* BeHg$_{4}$S$_{4}$Te (Imm2, #44): DFT-PBEsol (remark: without LO-TO splitting) highest optical phonon frequency at Γ 457 cm-1
* La-Pd-Bi compound LaPdBi$_{2}$ (P4/nmm, #129): DFT-HSE06 (remark: without LO-TO splitting) highest optical phonon frequency at Γ 138 cm-1
* Al-Y-Sn compound AlYSn$_{2}$ (I4/mmm, #139): DFT-HSE06 (remark: without LO-TO splitting) highest optical phonon frequency at Γ 226 cm-1
* PdGe$_{2}$TeS$_{4}$Se (P1, #1), constrained to the PdPt$_{2}$TeS$_{4}$Se lattice: r2SCAN+D3(BJ) (remark: without LO-TO splitting) highest optical phonon frequency at Γ 309 cm-1
* Ti$_{2}$Si$_{2}$O$_{7}$ (C2/m, #12): MACE-MPA-0 (machine-learned potential) (remark: without LO-TO splitting) highest optical phonon frequency at Γ 1125 cm-1
* Pt$_{3}$TeS$_{5}$ (Cm, #8), uniaxial strain ε = -1.5% along [010]: rVV10 (remark: without LO-TO splitting) highest optical phonon frequency at Γ 329 cm-1
* Ga4BP5 (I-4): GFN1-xTB (tight binding) (remark: without LO-TO splitting) highest optical phonon frequency at Γ 503 cm-1
* ordered Ga$_{0.75}$Al$_{0.25}$As$_{0.5}$Sb$_{0.5}$ (Pmm2, #25), constrained to the Ga$_{3}$AlP$_{2}$Sb$_{2}$ lattice: MACE-MPA-0 (machine-learned potential) (remark: without LO-TO splitting) highest optical phonon frequency at Γ 346 cm-1
* Hf6NiPt (Pm-3): DFT-HSE06 (remark: without LO-TO splitting) highest optical phonon frequency at Γ 202 cm-1
* Ga7NP3As3 (R3m): PET-OMat-S (machine-learned potential) (remark: without LO-TO splitting) highest optical phonon frequency at Γ 548 cm-1
* calcium aluminum arsenide (Ca$_{3}$Al$_{2}$As$_{4}$) (C2/c, #15), (010) in-plane biaxial strain of +2.4%, no out-of-plane cell relaxation: PET-MAD-S 1.6 (machine-learned potential) (remark: without LO-TO splitting) highest optical phonon frequency at Γ 352 cm-1
* Mg-Sr-Cu compound MgSrCu$_{2}$ (P6$_{3}$/mmc, #194): DFT-PBEsol (remark: without LO-TO splitting) highest optical phonon frequency at Γ 306 cm-1
* ordered In$_{0.2}$Al$_{0.8}$Sb (I$\bar{4}$, #82), constrained to the GaAl$_{4}$Sb$_{5}$ lattice: DFT-PBEsol (remark: without LO-TO splitting) highest optical phonon frequency at Γ 322 cm-1
* Nb-Cr compound Nb$_{6}$Cr (C2/m, #12): DFT-PBEsol (remark: without LO-TO splitting) highest optical phonon frequency at Γ 235 cm-1
* Y-Co-Cu compound Y$_{2}$Co$_{2}$Cu (Immm, #71), constrained to the Y$_{2}$Ir$_{2}$Cu lattice: PET-OMat-S (machine-learned potential) (remark: without LO-TO splitting) highest optical phonon frequency at Γ 194 cm-1
* titanium nitride (Ti$_{2}$N) (P6$_{3}$/mmc, #194): DFT-HSE06 (remark: without LO-TO splitting) highest optical phonon frequency at Γ 479 cm-1